First-principles data

Crystal	Symmetry	Case	Theory	Result
4H-SiC	-	complex of a C-on-Si antisite and a Ge dopant on a Si site	r²SCAN	binding energy (positive if they attract) (C_Si(0) + Ge_Si(0) → C_Si–Ge_Si(0)) 0.09 eV
TbZn	Pm$\bar{3}$m, no. 221	(111) slab, outermost layer half a plane of Zn, subsurface Tb	r²SCAN	tensile surface stress averaged over directions 1.3 N/m
alpha-quartz SiO2	P3221	Ge on Si's site	r2SCAN with HSE06 band edges	transition level above valence band (0/-2) 6.82 eV; transition level below conduction band (0/-2) 0.96 eV
chalcopyrite CdSnP$_{2}$	-	(103) slab, outermost layer half a plane of P, subsurface Sn, P and Cd	r2SCAN+rVV10	surface energy 0.86 J/m²